{"formula": "cubic Ti3TaN4", "sg": "Pm-3m", "xc": "DFT (r2SCAN)", "bulk modulus [GPa]": 313}
{"formula": "tetragonal FeCo5Al4", "sg": "P4/mmm", "xc": "DFT (r2SCAN)", "spectral reflectance R(λ) at 450 nm [%]": 50, "spectral reflectance R(λ) at 550 nm [%]": 52, "spectral reflectance R(λ) at 633 nm [%]": 51, "spectral reflectance R(λ) at 650 nm [%]": 51}
{"formula": "monoclinic Ba3Eu2MoO9", "sg": "C2/m", "xc": "DFT (r2SCAN)", "principal component of the electric field gradient at the molybdenum site [×10²¹ V/m²]": -4.54, "quadrupole asymmetry parameter for molybdenum": 0.13, "absolute value of eQV_zz/h at the molybdenum nucleus [MHz]": 2.41, "max. NQR freq. (Mo) [MHz]": 0.722}
{"formula": "monoclinic Ni3RhSi4", "sg": "Pm", "xc": "DFT (r2SCAN)", "avg. Im ε_inter for λ from 800 to 2500 nm": 20}
{"formula": "monoclinic Al4SnS7", "sg": "Pc", "xc": "DFT (r2SCAN)", "elastic tensor component C46 [GPa]": 0.2}
{"formula": "tetragonal BaIr4Ge6", "sg": "I-42m", "xc": "DFT (r2SCAN)", "principal component of the electric field gradient at the barium site [×10²¹ V/m²]": 16.2, "quadrupole asymmetry parameter for barium": 0.00, "absolute value of eQV_zz/h at the barium nucleus [MHz]": 92.6, "max. NQR freq. (Ba) [MHz]": 46.3}
{"formula": "Sc2Co3Si", "sg": "P63/mmc", "xc": "DFT (r2SCAN)", "volume scaling exponent of the magnetic moment": 1.89, "B [GPa]": 136}
{"formula": "hexagonal La2PdAl3", "sg": "P6_3/mmc", "xc": "DFT (r2SCAN)", "La 5d orbital occupancy per atom": 2.4, "DOS-weighted average of E − E_F over occupied La 5d states [eV]": -2.05, "La 4f orbital occupancy per atom": 0.2, "DOS-weighted average of E − E_F over occupied La 4f states [eV]": -1.37, "Pd 4d orbital occupancy per atom": 9.2, "DOS-weighted average of E − E_F over occupied Pd 4d states [eV]": -3.37}
{"formula": "tetragonal Rh5Cu2SiB2", "sg": "P4/mbm", "xc": "DFT (r2SCAN)", "D(E_F) [per eV per atom]": 0.39}
{"formula": "MgCu2Ge", "sg": "Cmcm", "xc": "DFT (r2SCAN)", "distance between the nearest copper and germanium atoms [Å]": 2.42, "distance between the nearest magnesium and germanium atoms [Å]": 2.68}
{"formula": "orthorhombic ZrSe5", "sg": "Cmcm", "xc": "r2SCAN+rVV10", "elastic tensor component C11 [GPa]": 121, "elastic tensor component C12 [GPa]": 6.7, "elastic tensor component C13 [GPa]": 27.7, "elastic tensor component C22 [GPa]": 34.3, "elastic tensor component C23 [GPa]": 6.6, "elastic tensor component C33 [GPa]": 78.7}
{"formula": "tetragonal BaSr2LaRh", "sg": "P4/mmm", "xc": "DFT (r2SCAN)", "elastic tensor component C11 [GPa]": 35.8, "elastic tensor component C12 [GPa]": 8.0, "elastic tensor component C13 [GPa]": 17.0, "elastic tensor component C33 [GPa]": 59.8, "elastic tensor component C44 [GPa]": 14.4, "elastic tensor component C66 [GPa]": 6.2}
{"formula": "Ba3Fe2PtO9", "sg": "P63mc", "xc": "r2SCAN+U", "largest sphere-integrated spin magnetic moment [Bohr magnetons]": 3.80, "splitting between spin-up and spin-down bands averaged over the top 1 eV of filled states [eV]": 0.009, "average spin splitting within 1 eV above the conduction band minimum [eV]": 0.003, "relative energy of the lowest-lying non-altermagnetic spin structure (lowest altermagnet taken as zero) [meV per magnetic atom]": 1.8}
{"formula": "monoclinic Na3LaBi2S6", "sg": "C2/m", "xc": "DFT (r2SCAN)", "valence-band separation E_v1 − E_v2 [eV]": 0.15}
{"formula": "monoclinic C6O3N6", "sg": "P2_1", "xc": "r2SCAN+rVV10 shifted to the HSE06 gap", "direct absorption edge (α = 1 μm⁻¹) [eV]": 3.93, "calculated excess of the optical onset over the energy gap [eV]": 0.18, "direct absorption edge (α = 10 μm⁻¹) [eV]": 4.02, "α_dir(589 nm) [per μm]": 0.00, "η_max of an ideal 0.5 μm thick solar cell (direct transitions only) [%]": 0.1}
{"formula": "monoclinic Sr8Ga2Al", "sg": "C2/m", "xc": "DFT (r2SCAN)", "formation energy from the elements [eV/atom]": -0.2}
{"formula": "Ti2IrPdCu2Al2", "sg": "P-4m2", "xc": "DFT (r2SCAN)", "D(E_F) [per eV per atom]": 0.57}
{"formula": "orthorhombic Sc2RhPd5", "sg": "Pbam", "xc": "DFT (r2SCAN)", "wavelength of the dip in R(λ) [nm]": 680, "reflectance at the dip minimum [%]": 45}
{"formula": "Ag3Au5", "sg": "P-1", "xc": "DFT (r2SCAN)", "volume [Å³/atom]": 17}
{"formula": "Cs2HgCl", "sg": "Cmcm", "xc": "r2SCAN+rVV10", "wavelength of the dip in R(λ) [nm]": 500, "reflectance at the dip minimum [%]": 4}
{"formula": "monoclinic La6Au2N", "sg": "P2_1/c", "xc": "DFT (r2SCAN)", "net magnetization [μB per atom]": 0.1}
{"formula": "YRh12B6", "sg": "R-3m", "xc": "DFT (r2SCAN)", "mean Bader atomic volume of yttrium [Å³]": 16.2, "mean Bader atomic volume of rhodium [Å³]": 14.7, "mean Bader atomic volume of boron [Å³]": 7.4}
{"formula": "monoclinic TiP4O12", "sg": "C2/c", "xc": "DFT (r2SCAN)", "linear pressure coefficient of E_g [meV/GPa]": 51.1, "calculated derivative of the band gap with respect to ln V [eV]": -1.34, "calculated dE_g^dir/d ln V [eV]": -1.50, "B [GPa]": 26.3}
{"formula": "monoclinic MnGeO", "sg": "Cm", "xc": "DFT (r2SCAN)", "net magnetization [μB per atom]": 0.0}
{"formula": "Ca3Sn2S7", "sg": "P63", "xc": "r2SCAN+rVV10", "valence-band separation E_v1 − E_v2 [eV]": 0.00}
{"formula": "CuAu8In2", "sg": "C2/m", "xc": "DFT (r2SCAN)", "volume [Å³/atom]": 18}
{"formula": "rhombohedral K3CeAc3O8", "sg": "R-3m", "xc": "DFT (r2SCAN)", "formation energy from the elements [eV/atom]": -2.9}
{"formula": "rhombohedral Li4RuH6", "sg": "R-3c", "xc": "DFT (r2SCAN)", "conduction-band effective mass [mₑ]": 0.76}
{"formula": "rhombohedral Co4Ga3Sn", "sg": "R-3m", "xc": "DFT (r2SCAN)", "largest sphere-integrated spin magnetic moment [Bohr magnetons]": 0.99}
{"formula": "hexagonal CaNi3PdB", "sg": "P6/mmm", "xc": "DFT (r2SCAN)", "average Bader charge of Ca [e]": 1.37, "average Bader charge of Ni [e]": -0.17, "average Bader charge of Pd [e]": -0.58, "average Bader charge of B [e]": -0.27}
{"formula": "SrNi2S3", "sg": "P41212", "xc": "DFT (r2SCAN)", "principal component of the electric field gradient at the strontium site [×10²¹ V/m²]": -3.42, "quadrupole asymmetry parameter for strontium": 0.43, "absolute value of eQV_zz/h at the strontium nucleus [MHz]": 25.2, "max. NQR freq. (Sr) [MHz]": 4.14, "principal component of the electric field gradient at the nickel site [×10²¹ V/m²]": -9.59, "quadrupole asymmetry parameter for nickel": 0.55}
{"formula": "CuCrZrS4", "sg": "P2/m", "xc": "DFT (r2SCAN)", "average spin moment per Cr atom including induced moments [Bohr magnetons]": 3}